Calculated properties

Crystal	Symmetry	Theory	Net magnetic moment [μB per atom]
CuCrS2	R3m	PBE0	0.0
Cu2NiTeO6	I212121	r2SCAN+U	0.1
Bi3InSe6	Pm	r2SCAN+rVV10	0.0
Li2SrP2	I4/mmm	HSEsol	0.0